Calculated properties

Pb4Se3Te (I4/mmm), H_i (q = 0) defect, 40 atoms per supercell, pure elements as reference by hybrid DFT (HSE06) (remark: doubtful: it includes the strain energy of another functional's geometry) => formation energy E_f 1.1 eV
BaPt2Al2 intermetallic (P4/nmm), Pt_i (q = 0) defect, 30-site supercell by OFR2 => DOS near E_F (about ±0.4 eV) 0.506 states/eV per atom
Cd3ZnS2Te2 (P3m1), (11-20) surface, 6.4 Å film by hybrid DFT (HSE06) => ionization energy 6.2 eV
ScTlGeCl6, (11-20) film, about 10 Å thick (on the ordered crystal's own axes), with I for the outermost Cl by N12-SX => ionization energy 7.0 eV
Pt2CuGa (I4/mmm), (100) surface, 9.9 Å film by HISS+SOC => work function 4.9 eV
TaNbZn2 intermetallic (P4mm) by DFT (r2SCAN) => DOS near E_F (about ±0.4 eV) 0.779 states/eV per atom, alloy formation enthalpy from the P4/nmm parent compounds TaZn and NbZn 1.124 meV atom⁻¹
V5RhPt4 (P4/mmm) by PET-OMAD-S (machine-learned potential) => formation energy per atom -0.5 eV atom⁻¹
A15 V3Ge, Re_V defect, 1 of 24 replaced by rev-vdW-DF2 => DOS near E_F (about ±0.4 eV) 1.198 states/eV per atom